Q: What does Stillinger-Weber (force field) give for ZnCdS2 [#8]?
A: The average volume per atom is 22.2 Å3/atom.

Task: estimate the PBE0@PBE result for a sheet of Bi2Sb2S3Te3 [Cm] (1 layer).
Answer: theoretical E_g 2.06 eV

Task: estimate the PET-OMAD-S (machine-learned potential) result for TiNbCu4 [#38].
Answer: ΔE_f 0.02 eV per atom

Q: What does DFT-PBEsol give for Sc4InN5 [C2/m]?
A: The lattice parameter along the a axis is 10.54 angstrom, the b is 3.193 angstrom, the length of lattice vector c is 7.790 angstrom, the crystal density is 5.299 g/cm³, the nearest-neighbor distance averaged over all atoms is 2.208 angstrom and the angle between the a and c axes of the conventional cell is 119.3 deg.

Q: What does PBE+D3(BJ) give for 2H-tin(IV) sulfide [#164]?
A: The lattice parameter along the a axis is 3.669 angstrom, the length of lattice vector c is 5.787 angstrom, the crystal density is 4.501 g/cm³, the nearest-neighbor distance averaged over all atoms is 2.583 angstrom and the average interlayer distance d is 5.787 angstrom.
In experiments on it, a = 3.62, c = 5.85 Å (CdI2 type) and the density is 4.5 g/cm³ (288 to 298 K).

Task: estimate the DFT-PBE result for Ba2PbZn3O6 [#5].
Answer: harmonic average of the effective mass of holes over crystal directions 2.037 mₑ and alloy formation enthalpy from the P3121 parent compounds BaZnO2 and PbZnO2 -1.674 meV per atom

Q: What does r²SCAN+D3(BJ) give for a neutral vacant N site in dibarium nitride [#166] (36-atom host supercell)?
A: The electronic DOS in a window of about ±0.4 eV centered on the Fermi energy is 0.561 states/eV per atom.

Q: What does DFT-HSE06 give for the (11-20) surface of ilmenite NaSbO3 [R-3] (10.7 Å film)?
A: The ionization energy is 8.25 eV.